Calculated properties

ordered Mg₀.₅Zn₀.₅O (Pmc2₁) (uniaxially strained by +2% along [100]) was studied in PBEsol, where its volume equals 11.9 Å3/atom.

Nb₂W₃ (I4/mmm) was studied in PBEsol, where its basal-plane ρλ equals 7.379 10⁻¹⁶ Ω m², its product of resistivity and electron mean free path along the c direction equals 9.365 10⁻¹⁶ Ω m², its VRH Poisson's ratio equals 0.315, its vL (polycrystal) equals 5.235 km s⁻¹, its speed of sound (shear waves, polycrystal) equals 2.720 km s⁻¹ and its Debye temperature from elastic constants equals 357.3 K.

ordered Ta₀.₅Nb₀.₅N (P3̄m1) was studied in PET-OMAD-S (machine-learned potential), where its isotropic shear modulus μ (Hill approximation) equals 179.7 GPa, its VRH Young's modulus equals 450.5 GPa, its second-order elastic constant C11 equals 525.9 GPa, its second-order elastic constant C12 equals 202.6 GPa, its second-order elastic constant C13 equals 186.4 GPa and its second-order elastic constant C33 equals 539.2 GPa.

Sc2Ge2Te5 (P-3m1) was studied in LDA, where its electron effective mass equals 0.58 m_e.